{"compound": "one H2 molecule on free-standing monolayer 1H-WSe2 with two Se vacancies, one in each face and as close as they can be", "system": "dissociated and chemisorbed", "method": "r²SCAN+rVV10", "remark": "one such state, which may not be the lowest", "distance between the center of mass and the sheet midplane [Å]": 0.00, "lateral dist. from CoM to defect center [Å]": 0.03, "Bader charge of the molecule's atoms together [e]": -0.82, "closest H(molecule)···W(sheet) contact [Å]": 1.98, "H-H distance between the molecule's formerly bonded atoms [Å]": 1.993, "largest atomic shift in the 2D host lattice [Å]": 0.21}
{"compound": "single H₂ molecule on a pristine freestanding hexagonal SiO₂ bilayer", "system": "in its well within the opening", "method": "r²SCAN+rVV10", "distance between the center of mass and the sheet midplane [Å]": 0.03, "acute angle between the molecule's axis and the sheet's normal [degrees]": 1, "net charge of the molecule from Bader analysis [e]": 0.00, "closest H(molecule)···O(sheet) contact [Å]": 3.07, "closest H(molecule)···Si(sheet) contact [Å]": 3.26, "H-H bond length in the molecule [Å]": 0.745}
{"compound": "single H₂O molecule on a suspended graphene membrane with a nanopore left by one missing six-membered ring and 6 oxygen atoms replacing the rim carbons", "system": "at the bottom of the physisorption potential well", "method": "r²SCAN+rVV10", "distance between the center of mass and the sheet midplane [Å]": 1.59, "lateral dist. from CoM to defect center [Å]": 0.00, "angle between the line from the molecule's O to the mean of its H and the normal that points away from the sheet [degrees]": 178, "net charge of the molecule from Bader analysis [e]": 0.00, "closest H(molecule)···O(sheet) contact [Å]": 2.31, "longest O-H bond length in the molecule [Å]": 0.967}
{"compound": "one NO molecule on free-standing monolayer h-BN with a six-atom hole (one ring) whose 6 rim atoms each carry one H", "system": "in its physisorption well", "method": "r²SCAN+rVV10", "remark": "the molecule can also react with the sheet", "distance between the center of mass and the sheet midplane [Å]": 2.37, "lateral dist. from CoM to defect center [Å]": 0.88, "angle between the line from the molecule's N to its O and the normal that points away from the sheet [degrees]": 99, "net charge of the molecule from Bader analysis [e]": -0.01, "closest N(molecule)···B(sheet) contact [Å]": 3.05, "closest N(molecule)···H(sheet) contact [Å]": 2.89}